crystal	space group	measured	theory	remark	enthalpy of formation [eV/atom]
rhombohedral CdAl2O4 (cadmium aluminate)	R3m	CdAl2O4 (phase not stated): formation enthalpy -458.8 kcal/mol, or -2.842 eV/atom (298 K)	LDA	doubtful: it includes the strain energy of another functional's geometry	-2.79
tetragonal AuCuHgSnTe4	I-4	-	PBEsol	-	-0.11
tetragonal Lu2SnTe	I-42d	-	MS2	doubtful: it includes the strain energy of another functional's geometry	-0.33
trigonal Ti3S2Se4	P3m1	-	rev-vdW-DF2	-	-1.26
orthorhombic AgNaTa2O6	Amm2	-	SevenNet-0 (machine-learned potential)	-	-2.34
monoclinic HgN2	C2/m	-	PBEsol	-	0.11
Mg2TiO4	P4322	Mg2TiO4 (Fd-3m): formation enthalpy -2164 kJ/mol (298 K)	MACE-MPA-0 (machine-learned potential)	-	-3.04
cubic RbCaRhF6	F-43m	-	PET-MAD-S 1.6 (machine-learned potential)	-	-2.78
MgCd2Sn2Te5	R-3m	-	HSE06	-	-0.45
rhombohedral H4MnBi3NS6	R3	-	PBEsol	-	-0.34
cubic RhGe2	Fm-3m	-	AM05	-	-0.35
orthorhombic Cr4C3O	Cmmm	-	PBEsol	-	-0.25
hexagonal CaAuBi	P63/mmc	-	SCAN	-	-0.78
tetragonal Pt3HgIn2	P4/mmm	-	PET-MAD-S 1.6 (machine-learned potential)	-	-0.34
tetragonal PbZn4S3Se2	I-4m2	-	PET-MAD-S 1.6 (machine-learned potential)	-	-0.81
trigonal Mn2FePdNi2	P3m1	-	PBEsol	-	0.11
monoclinic Ag2Co8Ni	C2/m	-	PBEsol	-	0.21
Cs4NaLiB2P4	Cm	-	r2SCAN	-	-0.56
rhombohedral LaScP2	R-3m	-	r2SCAN	-	-1.70
Nb4W3Mo2	P-3m1	-	LDA	-	-0.10
LiLuF4	I41/a	-	mBEEF	-	-3.98
KAgC2N2	R-3m	KAgC2N2 (P-31c): formation enthalpy -16.3 kJ/mol (298.15 K)	HSE06	-	-0.05
tetragonal MgPbMo2O8	I-4	-	PBEsol	-	-2.05
tetragonal LiMgAsO4	I-4	-	PBEsol	-	-2.01